First-principles data

At the r2SCAN level, ScNi2 [Fd-3m] shows a density of 6.71 g/cm³, a decomposition energy (negative if stable) of -65 meV/atom, a cohesive energy per atom of 4.93 eV atom⁻¹ and an electronic DOS g(E_F) of 0.63 per eV per atom.